sapphire (alumina), pair made of a Cl-on-O substitution and a Si-on-Al substitution, charge -1, spin 1/2, about C1 symmetry, nucleus: Al with 5 O at 1.80 to 1.99 Å and 1 Cl at 2.13 Å, 4.49 Å from the atom with the most spin by DD-PBE0 on HSE06 geometries => quadrupole coupling eQVzz/h of ²⁷Al -4.90 MHz, net spin on the atom (in its Voronoi cell) 0.009 electrons
wurtzite aluminum nitride, pair made of a Sc-on-Al substitution and a missing N atom, charge -2, spin 1/2, about C1 symmetry, nucleus: Al with 4 N at 1.85 to 1.90 Å, 5.28 Å from the atom with the most spin by r²SCAN on HSE06 geometries => quadrupole coupling eQVzz/h of ²⁷Al -3.47 MHz, net spin on the atom (in its Voronoi cell) 0.009 electrons